Computed values

orthorhombic CHfN<sub>2</sub>Ti<sub>2</sub> (space group Immm), (100)-plane biaxial strain: -1.6%
functional: GGA-PBEsol
N(E) within ~0.2 eV of E<sub>F</sub>: 0.312 states/eV per atom
strain-induced change in total energy: 10.16 meV atom⁻¹
average in-plane normal stress (+ tensile, − compressive): -10.03 GPa

orthorhombic Au<sub>3</sub>NbS<sub>2</sub>Te<sub>2</sub> (space group Cmm2)
functional: GGA-PBE
N(E) within ~0.2 eV of E<sub>F</sub>: 0.282 states/eV per atom

tetragonal B<sub>2</sub>FeNi (space group I-4m2)
functional: GGA-PBE
N(E) within ~0.2 eV of E<sub>F</sub>: 0.540 states/eV per atom
electron spin polarization in an energy window around E<sub>F</sub>: -28.53 %
largest single-site spin moment (m<sub>max</sub>): 1.198 μB

rhombohedral C<sub>2</sub>TaTi (space group R-3m)
functional: GGA-PBEsol
N(E) within ~0.2 eV of E<sub>F</sub>: 0.294 states/eV per atom

B2AlP2N (space group P3m1)
functional: GGA-PBE
N(E) within ~0.2 eV of E<sub>F</sub>: 0.259 states/eV per atom

V2InC (space group P63/mmc)
functional: LDA
N(E) within ~0.2 eV of E<sub>F</sub>: 0.646 states/eV per atom

orthorhombic CGe<sub>2</sub>Sn<sub>3</sub> (space group Imm2)
functional: GGA-PBE
N(E) within ~0.2 eV of E<sub>F</sub>: 0.111 states/eV per atom

orthorhombic AlCoCu (space group Fmmm)
functional: GGA-PBEsol
N(E) within ~0.2 eV of E<sub>F</sub>: 0.579 states/eV per atom
electron spin polarization in an energy window around E<sub>F</sub>: -53.41 %
largest single-site spin moment (m<sub>max</sub>): 1.205 μB